r²SCAN gives an O atom (bonded to 1 Ga and 2 Zn; 3.59 Å from the defect) at an O vacancy (charge +2; the missing O was bonded to 2 Ga and 2 Zn; nearest metals Ga at 1.8 Å, Ga at 2.4 Å, Zn at 2.5 Å, Zn at 2.8 Å and Zn at 2.8 Å) in amorphous Ga-Zn-O with Ga:Zn = 1:1 (remark: not checked against measurements; a learned potential made the glass; includes a lasting rearrangement of the glass; without the cell's charged background, about 0.2 eV higher per unit of positive charge; with the core hole its sign may differ) an initial-state contribution to the O 1s binding energy shift from the average over O atoms in the defect-free film of -0.54 eV and a defect-induced initial-state shift in the O 1s binding energy of the same atom of -0.38 eV.

r²SCAN gives an O atom (bonded to 2 In and 1 Ga; 3.90 Å from the defect) at an O vacancy holding one H (charge +1; as H on metal; the missing O was bonded to 1 In and 2 Zn; nearest metals Zn at 1.8 Å, In at 2.2 Å, Zn at 2.3 Å, In at 2.8 Å and Ga at 3.1 Å) in a-InGaZnO4 obtained at a quenching rate of 270 K ps⁻¹ (remark: not checked against measurements; a learned potential made the glass; includes a lasting rearrangement of the glass; without the cell's charged background, about 0.2 eV higher per unit of positive charge; with the core hole its sign may differ) an initial-state contribution to the O 1s binding energy shift from the average over O atoms in the defect-free film of 0.05 eV and a defect-induced initial-state shift in the O 1s binding energy of the same atom of 0.02 eV.

r²SCAN predicts that an O atom (bonded to 1 In and 2 Ga; 3.08 Å from the defect) at interstitial H (charge +1; as a hydroxyl; nearest metals Ga at 2.3 Å, Zn at 2.5 Å, Ga at 2.5 Å, Ga at 2.5 Å and Zn at 2.8 Å) in amorphous In-Ga-Zn oxide (In:Ga:Zn = 1:4:1) (remark: not checked against measurements; a learned potential made the glass; without the cell's charged background, about 0.2 eV higher per unit of positive charge; with the core hole its sign may differ) has an initial-state contribution to the O 1s binding energy shift from the average over O atoms in the defect-free film of -0.07 eV and a defect-induced initial-state shift in the O 1s binding energy of the same atom of 0.13 eV.

r²SCAN gives an O atom (bonded to 1 In, 1 Ga and 1 Zn; 3.51 Å from the defect) at interstitial H (charge -1; as H on metal; nearest metals Ga at 1.5 Å, Zn at 2.5 Å, In at 2.5 Å, Ga at 3.0 Å and Zn at 3.4 Å) in amorphous phase of In-Ga-Zn-O with 1:3:2 cation stoichiometry (remark: not checked against measurements; a learned potential made the glass; usually not the lowest form at this charge; without the cell's charged background, about 0.2 eV higher per unit of positive charge; with the core hole its sign may differ) an initial-state contribution to the O 1s binding energy shift from the average over O atoms in the defect-free film of -0.98 eV and a defect-induced initial-state shift in the O 1s binding energy of the same atom of -0.19 eV.

PBEsol on HSE06 geometries predicts that the model's only O atom bonded to three Hf in the amorphous SiO2 on the channel's lower face in a stack of film of HfO2 on SiO2-covered Si(001) (remark: atoms' shifts narrowly missed their lab check; one small model of the interface; includes this model's interface dipole) has an initial-state O 1s binding-energy shift (relative to the mean line inside the amorphous SiO2 on the channel's upper face) of 0.01 eV.

r²SCAN gives an O atom (bonded to 2 Ga and 1 Zn; 2.93 Å from the defect) at an O vacancy (charge +2; the missing O was bonded to 1 In, 2 Ga and 1 Zn; nearest metals Ga at 2.4 Å, Zn at 2.5 Å, In at 2.5 Å, Ga at 2.8 Å and Ga at 3.6 Å) in amorphous phase of In-Ga-Zn-O with 1:2:1 cation stoichiometry (remark: not checked against measurements; a learned potential made the glass; without the cell's charged background, about 0.2 eV higher per unit of positive charge; with the core hole its sign may differ) an initial-state contribution to the O 1s binding energy shift from the average over O atoms in the defect-free film of 0.31 eV and a defect-induced initial-state shift in the O 1s binding energy of the same atom of 0.24 eV.

r²SCAN gives an O atom (bonded to 3 Ga; 3.03 Å from the defect) at an O vacancy (charge +2; the missing O was bonded to 2 Ga and 2 Zn; nearest metals Ga at 1.8 Å, Zn at 2.3 Å, Zn at 2.6 Å, Ga at 2.6 Å and Zn at 3.0 Å) in amorphous Ga-Zn-O with Ga:Zn = 2:1 (remark: not checked against measurements; a learned potential made the glass; includes a lasting rearrangement of the glass; without the cell's charged background, about 0.2 eV higher per unit of positive charge; with the core hole its sign may differ) an initial-state contribution to the O 1s binding energy shift from the average over O atoms in the defect-free film of 0.64 eV and a defect-induced initial-state shift in the O 1s binding energy of the same atom of 0.22 eV.

r²SCAN predicts that an O atom (neighbours In at 2.05 Å (which has 4 O), In at 2.05 Å (5 O), In at 2.07 Å (5 O)) in amorphous phase of In-Ga-Zn-O with 10:1:1 cation stoichiometry (pristine, quenched model 3) (remark: not checked against measurements; a learned potential made the glass) has an initial-state contribution to the O 1s binding energy shift from the average over O atoms in the defect-free film of 0.00 eV.

r²SCAN gives an O atom (bonded to 2 In and 1 Ga; 3.92 Å from the defect) at interstitial H (charge +1; as a hydroxyl; nearest metals Zn at 2.4 Å, In at 2.5 Å, Zn at 2.5 Å, In at 2.6 Å and In at 2.6 Å) in amorphous In-Ga-Zn oxide (In:Ga:Zn = 4:2:3) (remark: not checked against measurements; a learned potential made the glass; without the cell's charged background, about 0.2 eV higher per unit of positive charge; with the core hole its sign may differ) an initial-state contribution to the O 1s binding energy shift from the average over O atoms in the defect-free film of 0.09 eV and a defect-induced initial-state shift in the O 1s binding energy of the same atom of 0.08 eV.

r²SCAN predicts that an O atom (bonded to 2 In and 1 Ga; 3.30 Å from the defect) at an O vacancy (charge +2; the missing O was bonded to 3 In and 1 Ga; nearest metals In at 2.1 Å, In at 2.5 Å, In at 2.5 Å, Ga at 2.8 Å and Ga at 3.7 Å) in amorphous In-Ga-Zn oxide (In:Ga:Zn = 3:2:1) (remark: not checked against measurements; a learned potential made the glass; without the cell's charged background, about 0.2 eV higher per unit of positive charge; with the core hole its sign may differ) has an initial-state contribution to the O 1s binding energy shift from the average over O atoms in the defect-free film of 0.53 eV and a defect-induced initial-state shift in the O 1s binding energy of the same atom of 0.08 eV.

r²SCAN predicts that an O atom (bonded to 2 In and 1 Ga; 3.34 Å from the defect) at an O vacancy holding one H (charge -1; as H on metal; the missing O was bonded to 2 In and 2 Zn; nearest metals In at 1.3 Å, In at 1.7 Å, In at 2.8 Å, Zn at 3.8 Å and Ga at 3.8 Å) in amorphous phase of In-Ga-Zn-O with 3:1:2 cation stoichiometry (remark: not checked against measurements; a learned potential made the glass; metals trap two of the electrons, and in HSE06 such forms are almost never as stable as charge +1; without the cell's charged background, about 0.2 eV higher per unit of positive charge; with the core hole its sign may differ) has an initial-state contribution to the O 1s binding energy shift from the average over O atoms in the defect-free film of -0.43 eV and a defect-induced initial-state shift in the O 1s binding energy of the same atom of -0.24 eV.

r²SCAN gives an O atom (neighbours Ga at 1.93 Å (which has 5 O), Zn at 1.98 Å (4 O), In at 2.25 Å (5 O), In at 2.37 Å (5 O); 2.55 Å from the defect) at an O vacancy (charge 0; the missing O was bonded to 1 In, 1 Ga and 1 Zn; nearest metals Ga at 1.4 Å, In at 1.8 Å, Zn at 2.0 Å, In at 3.6 Å and In at 3.8 Å) in amorphous phase of In-Ga-Zn-O with 2:1:1 cation stoichiometry (remark: not checked against measurements; a learned potential made the glass; with the core hole its sign may differ) an initial-state contribution to the O 1s binding energy shift from the average over O atoms in the defect-free film of -0.10 eV and a defect-induced initial-state shift in the O 1s binding energy of the same atom of 0.36 eV.